Simulation summary

Q: What does r²SCAN give for Ni2CoAlSe4 (space group P1)?
A: The ferromagnetic stabilization energy relative to the lowest competing magnetic order is -62 meV per magnetic atom.

Task: estimate the r2SCAN+U result for Ag2TiF7 (space group P21).
Answer: ferromagnetic stabilization energy relative to the lowest competing magnetic order -46 meV per magnetic atom

Q: What does r²SCAN give for KCuCoO3 (space group C2/c)?
A: The ferromagnetic stabilization energy relative to the lowest competing magnetic order is -23 meV per magnetic atom.

Task: estimate the r2SCAN+U result for MgFeMo2O8 (space group P2).
Answer: ferromagnetic stabilization energy relative to the lowest competing magnetic order -3 meV per magnetic atom

Q: What does r²SCAN give for MnCo2 (space group I4/mmm)?
A: The ferromagnetic stabilization energy relative to the lowest competing magnetic order is 263.2 meV per magnetic atom.

Task: estimate the r2SCAN+U result for iron(III) oxide-hydroxide (FeO(OH)) (space group Fdd2).
Answer: ferromagnetic stabilization energy relative to the lowest competing magnetic order -176 meV per magnetic atom

Task: estimate the r2SCAN+U result for FeRhF6 (space group R-3).
Answer: ferromagnetic stabilization energy relative to the lowest competing magnetic order 4 meV per magnetic atom

Task: estimate the r2SCAN+U result for Mn2VOF5 (space group P1).
Answer: ferromagnetic stabilization energy relative to the lowest competing magnetic order -6.1 meV per magnetic atom